Mn2Fe (C2/m), (100) surface, 8.6 Å film by PBEsol (remark: doubtful) => avg. NN distance r_NN 2.360 Å, distance between the top and bottom atomic planes of the slab 7.538 Å, shortest nearest-neighbor distance 2.316 Å
PtIr5 (Cmmm, #65), (010) face, 11.6 Å film by PBEsol => vacuum work function 5.67 eV
bridgmanite (MgSiO3) (Pnma), Cu substituting for Mg, 1 in 8 by PBEsol => M_tot per cell 1 μB, maximum site-projected spin moment 0.607 μB
AgK3H4 (Imm2, #44) by HSE06 (remark: doubtful) => reciprocal of the direction-averaged inverse hole effective mass 1.432 mₑ
Ca6As3O2 (I4/mmm), neutral Ca interstitial, 33-atom cell, from the pure elements by PET-OMat-S (machine-learned potential) => E_form -1.65 eV
Ti2NbSi2 (P4/mbm), Zr substituting for Ti, 1 in 12 by HSE03 => mean density of states in a window of roughly ±0.4 eV centred on E_F 0.415 states/eV per atom
Ti6N2O (P-31m, #162), Bi_Ti, 5.56% Bi by r2SCAN+rVV10 => mean density of states in a window of roughly ±0.4 eV centred on E_F 0.543 states/eV per atom
Cd3Mg2S5 (Imm2, #44), (010) face, 10.2 Å film by HISS+SOC => ionization energy 6.86 eV
MgCd3Se3Te (P3m1), (11-20) surface, 4.4 Å film by HSE06 => ionization energy 6.44 eV
MgZnAl4O8 (R3m), neutral Zn vacancy, 56-atom cell, from the pure elements by WC (remark: doubtful: it includes the strain energy of another functional's geometry) => E_form 5.10 eV
Ti2Cu3Al (Cmmm), (010) surface, 19.0 Å film by PET-OMat-S (machine-learned potential) => specific surface energy 1.84 J/m2
Zn2Cu2Ca (I4/mmm, #139), neutral V_Cu (6-fold site), 30-atom cell by r2SCAN+D3(BJ) => mean density of states in a window of roughly ±0.4 eV centred on E_F 0.428 states/eV per atom
Al3Ir (P6_3/mmc, #194) by LDA => mean density of states in a window of roughly ±0.4 eV centred on E_F 0.226 states/eV per atom
SnSi7 (P2_1/m, #11) by SOGGA11 => mean density of states in a window of roughly ±0.4 eV centred on E_F 0.149 states/eV per atom
GaBiSe3 (P2_1/m, #11), (110) face, 13.9 Å film by HSE06 => conduction band minimum below the vacuum level 4.53 eV
VTeSe4 (P-1) by r2SCAN+D3(BJ) => mean density of states in a window of roughly ±0.4 eV centred on E_F 0.379 states/eV per atom